Simulation summary

Q: What does PET-MAD-S 1.6+D3(BJ) (machine-learned potential) give for YGaAl$_2$N$_4$ (Pmm2)?
A: The ΔE$_f$ is -1.15 eV atom⁻¹.